[r2SCAN] lanthanum gold zinc silicide La2AuZnSi2 (P-6m2), La-site K (K(La)), 1 out of 8: ΔE_sub = 2.31 eV
[rVV10] 1T-tantalum disulfide, Ta-site Ga (Ga(Ta)), 1 out of 9: ΔE_sub = 1.83 eV
[r2SCAN] hafnium molybdenum platinum silicide HfMoPt4Si6 (Pm), Si-site Ge (Ge(Si)) (next to 2 Hf, 2 Mo and 2 Pt), 1 out of 12: ΔE_sub = 0.44 eV
[rev-vdW-DF2] Zr4NbNi5Sn5 (R3m), Cd substituting for Sn (site 5 of 5), 1 in 15 (remark: doubtful: it includes the strain energy of another functional's geometry): ΔE_sub = 1.21 eV
[r2SCAN] zinc-blende HgSe (F-43m), Li substituting for Hg, 1 in 16: ΔE_sub = -1.29 eV
[HSE06] scandium tin telluride ScSnTe (P4/nmm), Sc-site In (In(Sc)), 1 out of 8: ΔE_sub = 3.25 eV
[BEEF-vdW] Mo3Co3Al2 (R32), Sn substituting for Al, 1 in 8 (remark: doubtful: it includes the strain energy of another functional's geometry): ΔE_sub = 1.15 eV
[HSE06] AgIBr2 (C2/m), Ag-site Zn (Zn(Ag)), 1 out of 8: ΔE_sub = -0.11 eV
[mBEEF] TaNbMo5P7 (P3m1), As substituting for P (site 2 of 7), 1 in 21 (remark: doubtful: it includes the strain energy of another functional's geometry): ΔE_sub = 0.65 eV
[r²SCAN+SOC] WZ indium phosphide, In-site Hg (Hg(In)), 1 out of 24 (remark: doubtful: it includes the strain energy of another functional's geometry): ΔE_sub = 1.70 eV
[r²SCAN+rVV10] Nb3Co (Pm-3n), Rh substituting for Co, 1 in 8: ΔE_sub = -1.21 eV
[HSE06] Ca2BiSbO6 (R-3), Sn substituting for Sb, 1 in 4 (remark: doubtful: it includes the strain energy of another functional's geometry): ΔE_sub = 1.39 eV
[r2SCAN] PdTeI (P42/mmc), Br substituting for Te, 1 in 8: ΔE_sub = 0.09 eV
[r²SCAN+SOC] Ca3Pd4Sn2 intermetallic (C2/m), Sn-site Ga (Ga(Sn)), 1 out of 8 (remark: doubtful: it includes the strain energy of another functional's geometry): ΔE_sub = 0.10 eV
[PBEsol] discandium carbide (P-3m1), Sc-site Co (Co(Sc)), 1 out of 18: ΔE_sub = 1.33 eV
[PET-MAD-S 1.6 (machine-learned potential)] Sn2Te2Se, Se-site Br (Br(Se)) in a sheet, 1 out of 7: ΔE_sub = -0.52 eV
[MACE-MPA-0 (machine-learned potential)] Ba2RuIrGa6 intermetallic (Fm-3m), Ru-site Au (Au(Ru)), 1 out of 4: ΔE_sub = 0.07 eV
[HSE06] CdPb5Se3Te3 (Pmm2), Pb-site Sb (Sb(Pb)) (site 3 of 5), 1 out of 10 (remark: doubtful: it includes the strain energy of another functional's geometry): ΔE_sub = 1.37 eV
[PBEsol] Ti2CoPd intermetallic (P4/mmm), Ti-site Ta (Ta(Ti)), 1 out of 16: ΔE_sub = 0.53 eV
[PBEsol] ZnTi2N MAX phase, N-site F (F(N)), 1 out of 8: ΔE_sub = 1.35 eV
[PET-OMat-S+D3(BJ) (machine-learned potential)] Sc2Ni intermetallic (Fd-3m), Ni-site Co (Co(Ni)), 1 out of 8: ΔE_sub = 0.32 eV
[r²SCAN+rVV10] ScNi4Ga intermetallic (F-43m), Ni-site Au (Au(Ni)), 1 out of 16: ΔE_sub = 0.46 eV
[SevenNet-l3i5 (machine-learned potential)] Sc6GeSe2S3 (C2/m), Sc-site Hf (Hf(Sc)) (site 2 of 2), 1 out of 18: ΔE_sub = 1.04 eV
[vdW-DF-cx] Y2Pd2In intermetallic (P4/mbm), Pd-site Ni (Ni(Pd)), 1 out of 12 (remark: doubtful: it includes the strain energy of another functional's geometry): ΔE_sub = 0.90 eV